Calculated properties

When the (001) face of Co6Cu in C2/m, No. 12 (slab thickness = 22.0 Å) is calculated with MEAM (force field), the surface energy is 2.1 J/m2. We ran MS-PBEl on the (10-11) face of TaNiSi in R-3m, No. 166 (slab thickness = 6.6 Å) (remark: doubtful: it includes the strain energy of another functional's geometry) and found that its surface energy is 2.3 J/m2. We ran DFT (r2SCAN) on the (001) face of Rh4Co in C2/m, No. 12 (slab thickness = 5.6 Å) and found that its surface energy is 2.3 J/m2. When the (110) face of Hf2MoRu in P4/mmm, No. 123 (slab thickness = 9.1 Å) is calculated with DFT (r2SCAN), the surface energy is 2.5 J/m2. We ran DFT-PBEsol on the (110) face of post-perovskite CaSnO3 (slab thickness = 9.0 Å) and found that its surface energy is 1.6 J/m2. We ran N12 on the (100) face of Ta2VSi2 in P4/mbm, No. 127 (slab thickness = 9.7 Å) and found that its surface energy is 3.1 J/m2. When the (11-20) surface of HfTiInN in P-3m1 (7.9 Å film) is calculated with optB88-vdW (remark: doubtful: it includes the strain energy of another functional's geometry), the surface energy is 1.9 J/m2. We ran DFT-PBEsol on the (11-20) face of Y2BiTe in R-3m, No. 166 (slab thickness = 10.9 Å) and found that its surface energy is 0.9 J/m2. We ran MACE-MPA-0 (machine-learned potential) on the (11-20) surface of MgCu2Se2 in R-3m (15.7 Å film) and found that its surface energy is 0.4 J/m2. We ran r2SCAN+rVV10 on the (110) face of YLuS3 in Cmcm, No. 63 (slab thickness = 14.3 Å) and found that its surface energy is 1.3 J/m2. We ran DFT-PBEsol on the (001) face of Pd2B in Pnnm, No. 58 (slab thickness = 6.2 Å) and found that its surface energy is 2.2 J/m2. We ran optB88-vdW on the (100) face of Nb8Au in I4/mmm, No. 139 (slab thickness = 19.3 Å) (remark: doubtful: it includes the strain energy of another functional's geometry) and found that its surface energy is 2.9 J/m2. When the (11-20) face of Mg2Pd4In3 in P-3m1, No. 164 (slab thickness = 4.5 Å) is calculated with hybrid DFT (HSE06) (remark: doubtful: it includes the strain energy of another functional's geometry), the surface energy is 0.9 J/m2. We ran AM05 on the (010) face of AuZn5 in P21/m, No. 11 (slab thickness = 8.0 Å) (remark: doubtful: it includes the strain energy of another functional's geometry) and found that its surface energy is 1.5 J/m2. We ran hybrid DFT (HSE06) on the (111) surface of RhPt3 in Pm-3m (9.0 Å film) (remark: doubtful: it includes the strain energy of another functional's geometry) and found that its surface energy is 1.8 J/m2. When the (100) face of RhPt2Zn in I4/mmm, No. 139 (slab thickness = 7.7 Å) is calculated with DFT (r2SCAN), the surface energy is 2.0 J/m2. We ran WC on the (110) surface of CaMgLa2 in P4/mmm (8.5 Å film) (remark: doubtful: it includes the strain energy of another functional's geometry) and found that its surface energy is 0.9 J/m2. We ran WC on the (110) face of TiAu3Zn2 in P4/mmm, No. 123 (slab thickness = 10.8 Å) (remark: doubtful: it includes the strain energy of another functional's geometry) and found that its surface energy is 1.6 J/m2. When the (11-20) surface of Sc4Pd2NiZn in R-3m (9.2 Å film) is calculated with PET-OMat-S (machine-learned potential), the surface energy is 1.1 J/m2. We ran DFT (LDA) on the (110) surface of Cd2SSe in I41/amd (7.8 Å film) (remark: doubtful: it includes the strain energy of another functional's geometry) and found that its surface energy is 0.7 J/m2. When the (11-20) face of TaW2MoP4 in P-6m2, No. 187 (slab thickness = 8.1 Å) is calculated with hybrid DFT (HSE06) (remark: doubtful: it includes the strain energy of another functional's geometry), the surface energy is 2.8 J/m2. We ran DFT (LDA) on the (11-20) face of Au2Cu2Sn3Bi in P3m1, No. 156 (slab thickness = 10.7 Å) (remark: doubtful: it includes the strain energy of another functional's geometry) and found that its surface energy is 1.0 J/m2. We ran DFT (r2SCAN) on the (110) face of full-Heusler ZrNi2Ga (slab thickness = 6.4 Å) and found that its surface energy is 1.7 J/m2. We ran DFT-PBEsol on the (110) face of MgRuIrSn in F-43m, No. 216 (slab thickness = 6.7 Å) and found that its surface energy is 1.9 J/m2.